DFT results

formula, symmetry, theory, result, experimental value
Zn3NiAl4, P4/mmm, r2SCAN, calculated density 5.205 g cm⁻³; average nearest-neighbour interatomic distance 2.654 Å; unit cell dimension a 2.757 Å; c-axis lattice parameter 15.22 Å; Al-site bond length averaged over the 14 nearest neighbours 2.875 Å, -
Ag2MgSiTe4, I-4, r2SCAN, calculated density 5.166 g cm⁻³; average nearest-neighbour interatomic distance 2.635 Å; unit cell dimension a 6.380 Å; c-axis lattice parameter 12.30 Å; average Te-site bond length (first coordination sphere) 2.537 Å, -
ordered In0.5Al0.25Ga0.25Te, I-42m, PBEsol, calculated density 6.048 g cm⁻³; average nearest-neighbour interatomic distance 2.820 Å; unit cell dimension a 8.300 Å; c-axis lattice parameter 6.670 Å; Te-site bond length averaged over the 2 nearest neighbours 2.650 Å, -
Al3YN4, R3m, r2SCAN, calculated density 3.858 g cm⁻³; average nearest-neighbour interatomic distance 1.929 Å; unit cell dimension a 3.220 Å; c-axis lattice parameter 32.48 Å; Y-site bond length averaged over the 4 nearest neighbours 2.179 Å, -
AlAg2, Cmc2_1, r2SCAN, calculated density 7.933 g cm⁻³; average nearest-neighbour interatomic distance 2.728 Å; unit cell dimension a 2.930 Å; unit-cell edge length b 9.222 Å; c-axis lattice parameter 7.521 Å; average Ag-site bond length (first coordination sphere) 2.860 Å, "AlAg2 (Mg type (hP2), P63/mmc): density = 8.12 g/cm³"
NbBiBa2O6, R-3, HSE06, calculated density 7.139 g cm⁻³; average nearest-neighbour interatomic distance 2.169 Å; unit cell dimension a 6.075 Å; c-axis lattice parameter 14.68 Å; Bi-site bond length averaged over the 6 nearest neighbours 2.338 Å, -
Rb3Cl2Br, P-3m1, HSE06, calculated density 2.916 g cm⁻³; average nearest-neighbour interatomic distance 3.364 Å; unit cell dimension a 4.780 Å; c-axis lattice parameter 11.72 Å; Rb-site bond length averaged over the 6 nearest neighbours 3.382 Å, -
Li5GaO4, P2/m, HSE06, calculated density 3.434 g cm⁻³; average nearest-neighbour interatomic distance 1.883 Å; unit cell dimension a 5.023 Å; unit-cell edge length b 3.106 Å; c-axis lattice parameter 5.225 Å; cell angle beta (conventional cell) 92.60 °, -
GaGeBi, R-3m, r2SCAN, calculated density 6.708 g cm⁻³; average nearest-neighbour interatomic distance 2.580 Å; unit cell dimension a 4.325 Å; c-axis lattice parameter 32.20 Å; Bi-site bond length averaged over the 4 nearest neighbours 2.720 Å, -
In2SnSb, R3m, r2SCAN, calculated density 6.670 g cm⁻³; average nearest-neighbour interatomic distance 3.071 Å; unit cell dimension a 4.420 Å; c-axis lattice parameter 20.75 Å; In-site bond length averaged over the 7 nearest neighbours 3.146 Å, -
In3Al2Ga2P7, Imm2, HSE06, calculated density 3.971 g cm⁻³; average nearest-neighbour interatomic distance 2.409 Å; unit cell dimension a 3.990 Å; unit-cell edge length b 27.95 Å; c-axis lattice parameter 5.658 Å; mean Al–neighbor distance (4 nearest neighbors) 2.379 Å, -
Al2In3N2As3, R3m, r2SCAN, calculated density 5.243 g cm⁻³; average nearest-neighbour interatomic distance 2.255 Å; unit cell dimension a 3.871 Å; c-axis lattice parameter 47.69 Å; As-site bond length averaged over the 4 nearest neighbours 2.480 Å, -